Calculated properties

Crystal  Space group  Case  Functional  Remark  Result
Cs2TeCl4I2  I4/m  -  sX-LDA  -  calculated min. direct gap 2.150 eV
InNbP2O8  #12  pressure: 6 GPa  Hartree-Fock  -  median energy of optical transitions 15.55 eV
Pd8Ag  #139  +2.4% equibiaxial strain in (001)  SevenNet-l3i5 (machine-learned potential)  -  strain energy Es 5.733 meV atom⁻¹; average in-plane stress (σxx + σyy)/2 (tensile > 0) 2.244 GPa
In2BiAs  #115  with the lattice vectors of In2BiSb  SevenNet-0+D3(BJ) (machine-learned potential)  -  bulk elastic modulus 24 GPa
Hf5Ti3W6  Pm  -  hybrid DFT (HSE06)  doubtful: it includes the strain energy of another functional's geometry  ΔHf 0.18 eV per atom
Co9Cu5  Amm2  -  DFT-PBEsol  -  V/N 10.7 Å³ per atom
Hf4CrCN4  #107  -  PBEsol+DMFT  -  maximum long-time d-shell magnetic moment in the paramagnetic phase 3.180 μ_B; largest instantaneous d-electron local moment 3.407 μ_B
La2SbSe  Imma  -  DFT-PBEsol  -  V/N 30.5 Å³ per atom
Co2Pt2NiAl  #12  [001] axis strained uniaxially by +1.5%  PET-OMat-S (machine-learned potential)  -  V/N 13.0 Å³ per atom
InGa4P3Sb2  #44  [001] axis strained uniaxially by +1.6%  hybrid DFT (HSE06)  -  a 4.071 Å; b 4.094 Å; c 29.67 Å; density 4.904 g/cc; average distance from each atom to its closest neighbor 2.476 Å; minimum first-shell distance around In 2.556 Å
V2MoC2  #36  -  DFT-PBEsol  -  calculated band gap Eg 0.00 eV
NbAl5  R32  -  hybrid DFT (HSE06)  -  electronic density of states near the Fermi level (within about 0.2 eV) 0.177 states/eV per atom; GH 89.89 GPa; E_VRH 212.8 GPa; elastic stiffness coefficient c11 201.8 GPa; elastic stiffness coefficient c12 48.16 GPa; elastic stiffness coefficient c13 60.02 GPa